Calculated properties

compound	system	functional	remark	shortest adsorbate–surface Cl–Rh distance [Å]	Cl-Rh bond length to surface (max) [Å]	z coordinate relative to the highest non-hydrogen atom of the slab without adsorbate [Å]
bare Rh(111)	Cl atom (bonded to 3 Rh of the surface) of the adsorbed product of the step MoCl5 → MoCl4* + Cl*, coverage 1.01 per nm²	r²SCAN+rVV10	the product may have lower forms	2.43	2.44	1.9